Calculated properties

rev-vdW-DF2 gives CCHCHCCHCHCH₂CO adsorbed on the Rh(211) surface a smallest bond length between C of the adsorbate and Rh of the surface of 1.97 Å, a smallest bond length between O of the adsorbate and Rh of the surface of 2.06 Å, a r_max(C–C), adsorbate-internal bonds of 1.51 Å and a C–O bond length in the adsorbate of 1.30 Å.